Simulation summary

| formula | symmetry | method | result |
|---|---|---|---|
| PuErNa₂O₆ | R3̄, No. 148 | r2SCAN meta-GGA | E(VB) − E(VB−1) in the spin channel of the valence-band maximum 0.00 eV |
| RhPd₂O₄ | C2/m, No. 12 | r2SCAN meta-GGA | θCW 192 K |